Ru3Pt [Pm-3m, no. 221] by r2SCAN+rVV10 => computed band gap 0.0 eV
Ti6IrBi [Pm-3, no. 200], +1.5% biaxial strain in the (001) plane, other dimensions held by HSE => computed band gap 0.0 eV
CuAu-ordered GaAlN2 [P-4m2], +3.38% shear strain between [100] and [001] by GGA-PBEsol => computed band gap 2.7 eV
SrHOI [P6_3mc, no. 186], at 1.5 GPa by B3LYP+SOC => computed band gap 4.8 eV